compound; space group; case; method; computed gap at face [eV]
YCrO4F; C2/m; (100) surface plane, O termination above F and Cr; r²SCAN; 2.35
SrSi2O5; Cmce; (110) surface plane, a half-occupied layer of Si2O4 termination above SrSiO3, SrSiO3 and Si2O4; r²SCAN; 4.68
anatase TiO2; I41/amd; (101) surface plane, O termination above Ti; r²SCAN; 2.53
CoSn(BO3)2; R-3; (10-14) surface plane, 2 O termination above CoSnB2O2; r2SCAN+U; 2.70